TlBO2 in P41, O 1s core level
functional: HSE06 hybrid DFT
binding energy from the valence band top: 528.20 eV